DFT results

DFT (PBEsol) predicts that Hg3ZnTe4 (Amm2) has a Voigt–Reuss–Hill shear modulus of 15.43 GPa, a Hill-averaged Young's modulus of 41.41 GPa, a Hill-averaged Poisson ratio of 0.342, a polycrystalline longitudinal sound velocity of 2.936 km/s, a S-wave velocity of the polycrystalline material of 1.440 km/s and a Θ_D (elastic) of 150.4 K.

DFT (PBEsol) gives CuGeF6 (R-3) (remark: doubtful: the average over energy may be far from the value at the Fermi level itself, and can even change the other way) a near-Fermi-level density of states (DOS, window half-width ≈ 0.4 eV) of 0.332 states/eV per atom.

In the lab, unstrained Sc2Se3 (Fddd) shows a band gap of 2.13 eV. optB88-vdW gives Sc₂Se₃ (Fddd, No. 70) (under biaxial strain of -2% in the (001) plane) a calculated minimum direct band gap of 0.455 eV.

DFT (PBEsol) gives Mg3CdZn2Te6 (Cm) a cell volume per atom of 31.7 Å³/atom.

HSE06+D3(BJ) predicts that Nb₂ZrSeTe₅ (P3m1, No. 156) (under biaxial strain of -2.4% in the (0001) plane) has a calculated VBM–CBM gap of 0.00 eV.

DFT (PBEsol) gives KPH (P1) an effective mass of electrons of 0.48 m_0.

DFT (PBEsol) predicts that Y5O (R-3m) has an elastic modulus C33 of 115.7 GPa, an elastic modulus C44 of 20.44 GPa, a Hill-averaged Poisson ratio of 0.269, a polycrystalline longitudinal sound velocity of 4.375 km/s, a S-wave velocity of the polycrystalline material of 2.458 km/s and a Θ_D (elastic) of 277.2 K.

r2SCAN+rVV10 predicts that Ta₂WVTe₈ (P3m1, No. 156) has a cell volume per atom of 26.9 Å³/atom.